First-principles data

LAK ΔSCF on r²SCAN geometries predicts that an In atom (with a share of the trapped electrons; neighbours O at 2.09, 2.19, 2.24, 2.42 and 2.45 Å; nearest metal Zn at 2.76 Å; 4.7 Å from the defect) at interstitial H (charge -1; as a hydroxyl; nearest metals Zn at 2.4 Å, Ga at 2.5 Å, Ga at 2.7 Å, Zn at 2.9 Å and Zn at 2.9 Å) in amorphous InGaZnO4 (a-InGaZnO4) (remark: not checked against measurements; a learned potential made the glass; it may ionize in a larger cell; metals trap two of the electrons, and in HSE06 such forms are almost never as stable as charge +1; without the cell's charged background, about 0.2 eV higher per unit of positive charge) has a ΔBE(In 3d) relative to the In mean in the defect-free film of -0.79 eV.